First-principles data

CoMoN<sub>2</sub> [P6<sub>3</sub>/mmc] by DFT-LDA → N(E) within ~0.2 eV of E<sub>F</sub> 0.702 states/eV per atom, spin polarization near the Fermi level -79.41 %, maximum local spin moment 2.337 Bohr magnetons
Hf<sub>2</sub>TiAl [P4/mmm] by rev-vdW-DF2 → N(E) within ~0.2 eV of E<sub>F</sub> 0.864 states/eV per atom, Fermi velocity averaged over the Fermi surface 2.314 10⁵ m/s